Task: estimate the RPBE//rev-vdW-DF2 result for the reaction Ni(acac)2* → Ni(CH3C(O)CHC(CH2)O)(acac)* + H* on Al-terminated Ni2Al3(10-11) (acac: acetylacetonate).
Answer: activation energy from the adsorbed reactant 0.98 eV and ETS relative to the gas-phase reactant -2.07 eV

Task: estimate the r²SCAN result for an O atom (of a hydroxyl; neighbours Zn at 2.08 Å (which has 4 O), In at 2.15 Å (6 O), In at 2.32 Å (6 O); H at 0.999 Å; 1.0 Å from the defect) at interstitial H (charge +1; as a hydroxyl; nearest metals In at 2.5 Å, Zn at 2.5 Å, Zn at 2.8 Å, In at 2.9 Å and In at 3.0 Å) in a-In–Ga–Zn–O with cation ratio In:Ga:Zn = 3:2:1 (remark: such values missed their lab check; a learned potential made the glass; the sign means little, as η is near 1).
Answer: ¹⁷O NMR quadrupolar coupling parameter C_Q 4.50 MHz and quadrupolar asymmetry parameter ηQ 0.96

Task: estimate the r²SCAN result for an added Ge atom in a-Cu50Zr50 (relaxed from the largest voids, mean over sites) (remark: a learned potential made the glass).
Answer: Bader charge of Ge at the transition state of the easiest hop -1.26 e, Bader volume of Ge at the transition state of the easiest hop 21.2 Å3, magnetic moment of Ge at the saddle point of the jump with the lowest migration barrier 0 μ_B and shortest interatomic distance to Ge at the saddle point of the minimum-barrier jump 2.42 Å

Q: What does r2SCAN+rVV10 give for the tetragonal (P42/nmc) phase of Hf0.5Zr0.5O2 with cation-site Al on 6.25% of cation sites and anion-site F on 3.12% of anion sites (stress-free, one quasi-random Hf15Zr15Al2O62F2 cell)?
A: The average effective coordination number of O is 3.2, the mean bond length of oxygen atoms is 2.111 Å, the average effective coordination number of F is 1.9 and the mean bond length of fluorine atoms is 2.068 Å.